Within ωB97M-V//ωB97X-D3(BJ), gaseous BCl2(iPr-amd) (name: dichloro(N,N'-diisopropylacetamidinato)borane) (remark: not checked against measurements) is found to have a vertical ionization potential of 8.35 eV, a first adiabatic ionization energy of 8.06 eV, an electron affinity (adiabatic) of 0.10 eV and an anion VDE of 1.55 eV.

gaseous SeMe(NiPr2) (name: (diisopropylamido)(methyl)selenium) was studied in ωB97M-V//ωB97X-D3(BJ) (remark: not checked against measurements), where its vertical ionization potential equals 7.81 eV, its adiabatic electron affinity for forming the anion as weakly bound fragments equals 0.19 eV and its VDE (anion optimizes to a loose complex of fragments) equals 2.09 eV.